According to r2SCAN, NiSeO₄ (Cmcm, orthorhombic) has a formation energy from the elements of -0.88 eV/atom.